Computed values

formula & space group & method & energy of formation [eV per atom] \\
\hline
orthorhombic VMoNi$_{6}$ & Pmm2 & r2SCAN meta-GGA & -0.13 \\
orthorhombic BaLaPdSe$_{3}$ & Cmcm & r2SCAN+rVV10 & -1.78 \\
cubic ZrRhPdIn & F-43m & r2SCAN meta-GGA & -0.76 \\
MnZn2 & P-62m & r2SCAN meta-GGA & -0.10 \\
Pm6TcO12 & R-3 & r2SCAN meta-GGA & -3.26 \\
trigonal V$_{4}$Si$_{2}$CN & P-3m1 & r2SCAN meta-GGA & -0.71 \\
rhombohedral Ca$_{2}$Ni$_{16}$Ga & R3m & r2SCAN meta-GGA & -0.09 \\
BaNbO(IO3)5 & Cc & r2SCAN meta-GGA & -0.99 \\
hexagonal La$_{2}$Ni$_{3}$Ga & P6$_{3}$/mmc & r2SCAN meta-GGA & -0.39 \\
Cs3(B12H12)At & R-3m & r2SCAN meta-GGA & -0.51 \\
tetragonal Ba$_{2}$UPuO$_{6}$ & I4/m & r2SCAN+U & -3.47 \\
CdZr2TeO8 & Cmmm & r2SCAN meta-GGA & -2.43 \\
tetragonal La$_{2}$Co$_{3}$NiAs$_{4}$ & P-4m2 & r2SCAN meta-GGA & -0.79 \\
tetragonal Ta$_{5}$Nb$_{4}$V & P4/mmm & r2SCAN meta-GGA & 0.01 \\
tetragonal Mg$_{2}$RhPd & P4/mmm & r2SCAN meta-GGA & -0.63 \\
orthorhombic CaNiSi$_{3}$ & Cmmm & r2SCAN meta-GGA & -0.49 \\
monoclinic La$_{3}$FeBr$_{3}$ & P2$_{1}$/m & r2SCAN+rVV10 & -1.31 \\
rhombohedral V$_{2}$Mo$_{3}$ & R-3m & r2SCAN meta-GGA & -0.14 \\
triclinic Ag$_{2}$HgSn$_{2}$Br$_{6}$ & P-1 & r2SCAN+rVV10 & -0.57 \\
YFeNi4 & P-6m2 & r2SCAN meta-GGA & -0.23 \\
C12H16N2 & P21/c & r2SCAN+rVV10 & 0.01 \\
rhombohedral TlBe$_{2}$NpCl$_{8}$ & R-3 & r2SCAN+rVV10 & -1.85 \\
FrLiBeF4 & P21/c & r2SCAN meta-GGA & -3.32 \\
Rb3PtO2 & Pnnm & r2SCAN+rVV10 & -1.06 \\